| Formula | System | Theory | Remark | Result |
|---|---|---|---|---|
| bare, distorted (100) surface of cubic TaN | O atom (bonded to C and Al, and to Ta of the surface) of intact adsorbed AlMe2(OiPr), surface concentration Γ = 0.65 nm⁻² | r²SCAN ΔSCF on r²SCAN+rVV10 geometries | not checked against measurements; the thin slab distorts; the surface is metastable, as it has a lower form; the slab is probably too thin, so it may be 0.4 eV off | core-level O 1s binding-energy shift (relative to O bonded to C and Al in gaseous AlMe2(OiPr), after adding the adsorbate-free surface's work function) -0.76 eV; initial-state part of the O 1s shift (relative to O bonded to C and Al in gaseous AlMe2(OiPr), after adding the adsorbate-free surface's work function) 1.37 eV; final-state (screening) part of the O 1s shift (relative to O bonded to C and Al in gaseous AlMe2(OiPr), after adding the adsorbate-free surface's work function) -2.13 eV |
| Hf0.5Zr0.5O2/SiO2 on Si(001) | O atom (bonded to 2 Si at 1.60 to 1.62 Å with an angle of 131°; 5.0 Å from the defect's centre; 2.5 Å into the amorphous SiO2 from the SiO2/Hf0.5Zr0.5O2 interface nearest the channel's lower face) at an O vacancy (charge +2; 0.9 Å into the amorphous Hf0.5Zr0.5O2 from the SiO2/Hf0.5Zr0.5O2 interface nearest the channel's lower face) in a stack | HSE06 ΔSCF | atoms' shifts narrowly missed their lab check; one small model of the interface; includes a wider rearrangement of the stack; atoms move off their sites | O 1s chemical shift relative to the same atom in the absence of the defect -0.14 eV |